First-principles data

DFT (r2SCAN) predicts that titanium tantalum molybdenum sulfide (TiTaMo$_3$S$_{10}$) (space group Cm) has a magnetic moment per atom of 0.02 μ_B/atom.

DFT (PBE) gives VGa3 (space group I4/mmm) a magnetic moment per atom of 0.00 μ_B/atom.

r²SCAN+rVV10 gives palladium gold thallium selenide (Pd$_4$AuTl$_2$Se$_2$) (space group P4/mmm) a magnetic moment per atom of 0.00 μ_B/atom.

DFT (PBE) gives hafnium manganese boride (HfMnB$_4$) (space group Cmmm) a magnetic moment per atom of 0.00 μ_B/atom.

DFT-LDA gives AuI$_2$Cl (space group P$\bar{4}$2$_1$m) a magnetic moment per atom of 0.00 μ_B/atom.

DFT (r2SCAN) gives cubic perovskite caesium calcium hydride a magnetic moment per atom of 0.00 μ_B/atom.

DFT (r2SCAN) predicts that potassium sodium copper arsenide (K$_2$NaCu$_3$As$_2$) (space group R3m) has a magnetic moment per atom of 0.00 μ_B/atom.

DFT (r2SCAN) gives SrSiO$_2$(OH)$_2$ (space group Fdd2) a magnetic moment per atom of 0.00 μ_B/atom.

r²SCAN+D4 predicts that CuHgSCl (space group Pmc2$_1$) has a magnetic moment per atom of 0.00 μ_B/atom.

HSE06+D3 predicts that Ca$_2$AsI (space group R$\bar{3}$m) has a magnetic moment per atom of 0.00 μ_B/atom.

r²SCAN+rVV10 gives Tl2BeSiTe4 (space group I-42m) a magnetic moment per atom of 0.00 μ_B/atom.

DFT (r2SCAN) gives MgHfOs2 (space group Fm-3m) a magnetic moment per atom of 0.00 μ_B/atom.

r²SCAN+rVV10 gives cesium zinc antimonide (CsZnSb) (space group P6$_3$/mmc) a magnetic moment per atom of 0.00 μ_B/atom.

r²SCAN+D4 predicts that Sb$_2$O$_2$(SO$_4$) (space group C2/c) has a magnetic moment per atom of 0.00 μ_B/atom.

DFT (r2SCAN) predicts that holmium indium oxide (HoInO$_3$) (space group P6$_3$cm) (remark: 4f moments left out) has a magnetic moment per atom of 0.00 μ_B/atom.

DFT-LDA predicts that LaGeI (space group P-3m1) has a magnetic moment per atom of 0.00 μ_B/atom.

hybrid DFT (HSE06) predicts that hexagonal lanthanum oxysulphide (space group P$\bar{3}$m1) has a magnetic moment per atom of 0.00 μ_B/atom.

hybrid DFT (HSE06) predicts that niobium vanadium oxide (NbVO$_5$) (space group Pna2$_1$) has a magnetic moment per atom of 0.00 μ_B/atom.

DFT (r2SCAN) predicts that osmium boride (Os$_2$B$_3$) (space group P6$_3$/mmc) has a magnetic moment per atom of 0.00 μ_B/atom.

r²SCAN+rVV10 gives barium tin antimonide (BaSn$_2$Sb$_2$) (space group P$\bar{3}$m1) a magnetic moment per atom of 0.00 μ_B/atom.

r²SCAN+rVV10 gives CsICl (space group I4/mmm) a magnetic moment per atom of 0.00 μ_B/atom.

DFT (PBE) gives Cu5In6 (space group P4/mmm) a magnetic moment per atom of 0.00 μ_B/atom.

DFT (r2SCAN) gives the Cs-Cd compound CsCd$_{13}$ (space group Fm$\bar{3}$c) a magnetic moment per atom of 0.00 μ_B/atom.

DFT (r2SCAN) gives nickel mercury nitride (Ni$_3$HgN) (space group Pm$\bar{3}$m) a magnetic moment per atom of 0.00 μ_B/atom.

r²SCAN+rVV10 gives BaSb2S4 (space group C2/m) a magnetic moment per atom of 0.00 μ_B/atom.

DFT (r2SCAN) predicts that cesium vanadium tungsten oxide (CsVWO$_6$) (space group P4$_1$) has a magnetic moment per atom of 0.00 μ_B/atom.

DFT (r2SCAN) predicts that CdTh(PO$_4$)$_2$ (space group Pc) has a magnetic moment per atom of 0.00 μ_B/atom.

DFT (r2SCAN) predicts that ordered Ba$_{0.5}$Sr$_{0.5}$B$_2$C$_2$ (space group I422) has a magnetic moment per atom of 0.00 μ_B/atom.

DFT (r2SCAN) predicts that tantalum nitride (Ta$_3$N$_4$) (space group Pm$\bar{3}$m) has a magnetic moment per atom of 0.00 μ_B/atom.

DFT (r2SCAN) gives the Cs-Ca-Au-Hg compound CsCaAuHg$_3$ (space group P2$_1$/m) a magnetic moment per atom of 0.00 μ_B/atom.

optB86b-vdW gives Bi$_2$Po$_2$Te (space group R$\bar{3}$m) a magnetic moment per atom of 0.00 μ_B/atom.

r²SCAN+rVV10 predicts that CaHF (space group P42/mmc) has a magnetic moment per atom of 0.00 μ_B/atom.